DFT results

Mn solute at the Σ13(320)[001] symmetric tilt grain boundary of fcc Cu (substitutional at Cu site, 1.45 solute atoms/nm²) was studied in PBEsol + Landauer transport (remark: the same calculation in r2SCAN missed its lab check on pure metals' clean boundaries; what a magnetic solute adds depends strongly on the functional; may not be converged), where its RA_↑ equals 0.252 fΩ m² and its RA of the spin-down channel alone equals 0.463 fΩ m².
Within r²SCAN + Landauer transport, Ni-site Mn in the Σ5 (310)/[001] symmetric tilt GB of NiAl with the CsCl structure (GB solute coverage = 3.86 atoms nm⁻²) (remark: this method missed its lab check on pure metals' clean boundaries; what a magnetic solute adds depends strongly on the functional; may not be converged) is found to have a RA_↑ of 1.28 fΩ m² and a RA of the spin-down channel alone of 2.17 fΩ m².
Within PBEsol + Landauer transport, Ni at the Σ11 (113)[1-10] STGB of Rh (fcc) (substitutional at Rh site, 2.78 solute atoms/nm²) (remark: the same calculation in r2SCAN missed its lab check on pure metals' clean boundaries; what a magnetic solute adds depends strongly on the functional; the functionals differ on the solute's moment; may not be converged; its magnetic state is unsure) is found to have a RA_↑ of 0.472 fΩ m² and a RA of the spin-down channel alone of 0.472 fΩ m².
Co on the Al site at the Σ3 (111)[1-10] symmetric tilt grain boundary of CsCl-type RuAl (GB solute coverage = 3.24 atoms nm⁻²) was studied in PBEsol + Landauer transport (remark: the same calculation in r2SCAN missed its lab check on pure metals' clean boundaries; what a magnetic solute adds depends strongly on the functional; the functionals differ on the solute's moment; may not be converged), where its RA_↑ equals 4.38 fΩ m² and its RA of the spin-down channel alone equals 3.49 fΩ m².